First-principles data

| Crystal | Space group | Case | Method | Result | lab value |
|---|---|---|---|---|---|
| GaAlO$_3$ | R$\bar{3}$c, No. 167 | - | HSE06 hybrid DFT | volume 9.7 Å³ per atom | - |
| NaLaS2 | I41/amd | temperature: 300 | Boltzmann equation in PET-MAD, on a structure that the potential relaxed and DFT didn't | share of the lattice thermal conductivity that is tunnelling between modes at 300 K by the Boltzmann equation in a learned potential 4 %; share of the heat-carrying phonons' scattering that is by four-phonon collisions at 300 K by the Boltzmann equation in a learned potential 18 %; free path beyond which half of the heat is carried at 300 K by the Boltzmann equation in a learned potential 76.3 nm | - |
| potassium tetrasilicate | C2, No. 5 | - | r2SCAN meta-GGA | density 2.31 g/cm³; energy above competing phases 20 meV/atom; cohesive energy 5.90 eV/atom | K2Si4O9 (phase not stated): density 2.335 g/cm³ |
| ordered TlI$_{0.5}$Br$_{0.5}$ | Pmma, No. 51 | - | r2SCAN with spin-orbit coupling | spin splitting at the valence edge in r2SCAN 0.000 meV; Rashba coefficient of the valence edge in r2SCAN 0.00 eV Å; spin splitting at the conduction edge in r2SCAN 0.000 meV; Rashba coefficient of the conduction edge in r2SCAN 0.00 eV Å; valley splitting of the valence edge in r2SCAN 0.000 meV | - |
| Ca$_2$CdP$_2$ | Cmc2$_1$, No. 36 | - | HSE06 hybrid DFT | formation energy -1.01 eV per atom | - |
| Sr(SCN)2 | C2/m | - | r2SCAN meta-GGA | density 2.34 g/cm³; energy above competing phases 178 meV/atom; cohesive energy 5.17 eV/atom | - |
| NaTa(BO$_3$)$_2$ | R$\bar{3}$c, No. 167 | - | HSE06 hybrid DFT | calculated least direct gap 5.97 eV; calculated band gap with spin-orbit coupling 5.67 eV | - |
| calcium thiocyanate | C2/c, No. 15 | - | r2SCAN meta-GGA | electronic permittivity 3.60 | - |